Calculated properties

* Al1 Ca1 Mg1 Zn2 in I4̄m2: r2SCAN+D3(BJ)-ATM density of states N(E) averaged over approximately EF ± 0.2 eV 0.458 states/eV per atom
* Ag1 Ni6 Sb1 in P6̄m2: r2SCAN meta-GGA density of states N(E) averaged over approximately EF ± 0.2 eV 1.004 states/eV per atom, spin polarisation of the electronic states near the Fermi level -56.82 %, maximum site-projected spin moment 0.450 μ_B